With LDA, we obtain for Ga₆PAs₅(100) in C2 (17.9 Å thick film) an electron affinity (EA) of 4.17 eV.
With GGA-PBEsol, we obtain for a neutral V_Zn center (site 1 of 6) in Zn₆SeTe₅ in Pm (relative to the pure elements, supercell of 24 atoms) a ΔE_f of 2.27 eV.
With LDA, we obtain for a Ta_W center in ScWF₆ in Fm3̄m (1-in-4 replacement) (remark: doubtful: it includes the strain energy of another functional's geometry) an energy of substitution of -3.13 eV.
With SCAN+rVV10, we obtain for a film, in (010) orientation, of CaPb₂Te₃ (roughly 10 angstroms thick) an IP of 4.58 eV.
Calculations on Ti₃Ru(110) in P4/mmm (4.3 Å thick film) with r2SCAN+SOC yield an electron work function of 4.12 eV.
Calculations on a C_N center (site 3 of 4) in Zr₄Ti₂NbN₇ in R3̄m (3.57% C-doped) with r²SCAN (remark: doubtful: the cells may differ in a second way, such as a distortion that only some of them made, so their differences needn't come from the stated change) yield a mean density of states in a window of roughly ±0.4 eV centred on E_F of 0.356 states/eV per atom.
Calculations on a sheet of AlSe in P63mc (2 layers) with rev-vdW-DF2 yield an IP of 5.78 eV.
With r2SCAN-L, we obtain for Sc2GeSe in R-3m a mean density of states in a window of roughly ±0.4 eV centred on E_F of 0.235 states/eV per atom.
With r2SCAN+D3(BJ)-ATM, we obtain for a Sb_Se center (next to 1 Si and 1 Sn) in ordered Sn₀.₂₅Ge₀.₅Si₀.₂₅Se₂ in P2 (1-in-16 replacement) an energy of substitution of 1.61 eV.
Calculations on potassium hexabromoosmate(001) in C2/m (5.9 Å thick film) with GGA-PBEsol yield a mean density of states in a window of roughly ±0.2 eV centred on E_F of 0.586 states/eV per atom, a spin polarization around the Fermi energy of -99.77 % and a highest spin moment of any atom of 1.272 Bohr magnetons.
Calculations on ZrNH in F4̄3m with HISS yield a calculated minimum vertical band gap of 3.515 eV.
With r²SCAN, we obtain for Au₂Ag₇Ga₂(010) in C2/m (8.0 Å thick film) a surface formation energy of 1.11 J/m2.